gallium(III) arsenide (GaAs) [F-43m, cubic], substitutional P on the Ga site at the As-core 90° Shockley partial, Burgers vector 1/6⟨112⟩, line along ⟨110⟩, glide plane (111), core structure: glide set, with the double-period reconstruction, one defect per 16.0 Å of line by DFT (r2SCAN) (remark: this method missed its lab check in Si; the core shifts or is rebuilt, so it depends on the defects' spacing) => defect–dislocation interaction energy at defect charge q = 0, with attraction counted as positive 1.36 eV
silicon (Si) [Fd-3m, cubic], vanadium impurity on a silicon site at a pure-edge Lomer dislocation, Burgers vector 1/2⟨110⟩, line along ⟨110⟩, glide plane (001), core structure: 5/7 ring, one defect per 15.4 Å of line by HSE06 on r²SCAN geometries (remark: the same calculation in r2SCAN missed its lab check; the crystal between the cell's cores is strongly sheared) => defect–dislocation interaction energy at defect charge q = -1, with attraction counted as positive 1.30 eV, defect–dislocation interaction energy at defect charge q = 0, with attraction counted as positive 1.23 eV
copper (Cu) [Fm-3m, cubic], substitutional Nb on the Cu site at the 1/2⟨110⟩ edge dislocation, b = 1/2⟨110⟩, line direction ⟨112⟩, slip plane (111), defect spacing of 8.7 Å along the line by DFT-PBEsol (remark: the same calculation in r2SCAN missed its lab check) => segregation energy to the dislocation, sign chosen so that positive means attraction 0.34 eV
SiC [P63mc], Ti on Si's site at the C core of the basal 30° Shockley partial, 4H polytype, Burgers vector 1/3⟨1-100⟩, line along ⟨11-20⟩, glide plane (0001), core structure: glide set, with its core atoms paired along the line, one defect per 12.3 Å of line by HSE06 on r²SCAN geometries (remark: the same calculation in r2SCAN missed its lab check in Si) => defect–dislocation binding energy at E_F = E_V + 0.46 eV, positive for attraction 0.64 eV, defect–dislocation binding energy at E_F = E_V + 2.39 eV, positive for attraction 0.64 eV